Computed values

Calculations on MgO (Fm-3m) with HSE06 (partly with r2SCAN force constants) yield a highest phonon frequency of 21.6 THz, a direction-averaged slow transverse sound speed of 5.67 km/s, a direction-averaged fast transverse sound speed of 6.36 km/s and a direction-averaged longitudinal sound speed of 9.89 km/s.
Calculations on diamond-cubic Ge (Fd-3m) with DFT-r2SCAN yield a highest phonon frequency of 8.96 THz, a direction-averaged slow transverse sound speed of 2.90 km/s, a direction-averaged fast transverse sound speed of 3.26 km/s and a direction-averaged longitudinal sound speed of 5.27 km/s.
With HSE06 (partly with r2SCAN force constants), we obtain for wurtzite zinc(II) oxide a highest phonon frequency of 17.5 THz and a direction-averaged longitudinal sound speed of 6.08 km/s.
Calculations on monoclinic gallia with HSE06 (partly with r2SCAN force constants) yield a highest phonon frequency of 24.1 THz and a direction-averaged longitudinal sound speed of 7.16 km/s.
Calculations on zincblende boron phosphide with PBEsol (partly with r2SCAN force constants) yield a highest phonon frequency of 24.4 THz, a direction-averaged slow transverse sound speed of 6.92 km/s, a direction-averaged fast transverse sound speed of 7.60 km/s and a direction-averaged longitudinal sound speed of 11.4 km/s.